* cubic Si(100) deposited on cubic La2Sn2O7(100): r²SCAN+rVV10 with HSE06 band edges barrier height for holes going from Si to La2Sn2O7 2.36 eV, barrier height for electrons going from La2Sn2O7 to Si -0.960 eV
* cubic Al(100)/cubic SrN2O6(100) interface: r²SCAN+rVV10 shortest interatomic distance across the interface 1.69 Å, interfacial dipole -1.21 eV
* cubic ZrOS(110) deposited on tetragonal CuInSe2(110): r²SCAN+rVV10 with HSE06 band edges barrier height for holes going from ZrOS to CuInSe2 -1.71 eV, barrier height for electrons going from CuInSe2 to ZrOS 1.03 eV
* orthorhombic Nb3B4(001)/cubic K2PdCl6(110) interface: r²SCAN+rVV10 (remark: this method failed a lab check: work of separation) interface separation energy 2.53 J/m^2